First-principles data

formula, system, functional, remark, acid ionization constant (pK_a) at 25 °C
reaction [Au(C6H5N3)(H2O)3]³⁺ ⇌ [Au(C6H5N3)(OH)(H2O)2]²⁺ + H⁺ in aqueous solution, "ligand, in any protonation state: benzotriazole", r2SCAN-D4/SMD//B3LYP-D4 with no outer waters and a literature proton hydration energy, the same calculation in ωB97M-V/SMD missed its lab check; the method's mean absolute error on like measurements is 4.0 log units, -18.6